Simulation summary

When rhombohedral elemental bismuth is calculated with DFT-PBEsol, the electronic density of states near the Fermi level (within about 0.2 eV) is 0.114 states/eV per atom and the energy per atom referenced to the Cmce structure is -37.64 meV/atom.